At the r²SCAN level, an O atom (bonded to 1 In, 1 Ga and 1 Zn; 2.38 Å from the defect) at an O vacancy (charge 0; the missing O was bonded to 2 In and 2 Ga; nearest metals Ga at 1.7 Å, In at 1.8 Å, In at 2.4 Å, Ga at 2.5 Å and In at 3.3 Å) in a-InGaZnO<sub>4</sub> (low density, 5.53 g/cc) (remark: such values missed their lab check; a learned potential made the glass) shows a ¹⁷O quadrupole coupling C_Q (eQV_zz/h) of 5.63 MHz and an electric-field-gradient (EFG) asymmetry η of 0.66.